First-principles data

Task: estimate the scalar-relativistic ωB97M-V result for a pair of neutral He and Li atoms in vacuum (lowest-energy electronic solution found, vs. two non-interacting atoms) (remark: not checked against measurements).
Answer: interaction energy ΔE_int at 2 Å 0.282 eV, interaction energy ΔE_int at 2.2 Å 0.224 eV, interaction energy ΔE_int at 2.4 Å 0.173 eV, interaction energy ΔE_int at 2.6 Å 0.132 eV, interaction energy ΔE_int at 2.8 Å 0.099 eV and interaction energy ΔE_int at 3 Å 0.073 eV

Task: estimate the HSE06 on r2SCAN geometries result for an O atom (bonded to 1 In, 1 Ga and 1 Zn; 3.66 Å from the defect) at an O vacancy holding one H (charge -1; as H on metal; the missing O was bonded to 2 Ga and 1 Zn; nearest metals Zn at 1.4 Å, Ga at 1.4 Å, Ga at 2.0 Å, Zn at 3.4 Å and Zn at 3.7 Å) in amorphous InGaZnO4 (cooled at 3 K/ps) (remark: such values missed their lab check; a learned potential made the glass; it may ionize in a larger cell; metals trap two of the electrons, and in HSE06 such forms are almost never as stable as charge +1).
Answer: ¹⁷O NMR quadrupolar coupling parameter C_Q 4.75 MHz

Task: estimate the r2SCAN-D4/SMD//B3LYP-D4 result for the aqueous cleavage of the Mo-O bond of MoO2(OH)-OMoO2OH (a cluster model of MoO3) by HF2⁻ (3 further explicit waters, etchant at 1 mol/L, a path on which the metal first binds the new group) (remark: this method missed its lab check; includes the metal's uptake of water; the metal may hold too few waters; forms with a further bridge, which can be much lower, were left out).
Answer: Gibbs free energy of association of the separated reactants into the reactant complex at 25 °C -30.9 kJ mol⁻¹, ΔG_TS1 referenced to the separate reactants (Mo–F bond making and H transfer, T = 25 °C) -24.7 kJ mol⁻¹, G_rel of the 1st intermediate (intact bond, new metal-bound group other than H2O, T = 25 °C, referenced to separated reactants) -39.5 kJ mol⁻¹, ΔG(TS2, Mo–F formation + H transfer) vs. separated reactants at 25 °C -30.7 kJ mol⁻¹, Gibbs energy of the 2nd intermediate with respect to the infinitely separated reactants at 25 °C (bond retained, new group other than water coordinated to the metal) -59.1 kJ mol⁻¹ and ΔG(separated reactants → product complex) at 25 °C -27.8 kJ mol⁻¹

Q: What does rev-vdW-DF2 give for the band of the antisymmetric Si-Cl stretch of Cl bonded to Si (one mode per cell) at the reacting site after the step SiHCl3(g) → SiHCl2* + Cl* (at two bonded surface atoms (bare Si and bare Si)) on otherwise hydrogen-terminated Si(110) surface (1.3 nm² per periodic cell) (remark: the product may have lower forms)?
A: The average interatomic distance in the bonds that stretch is 2.071 Å.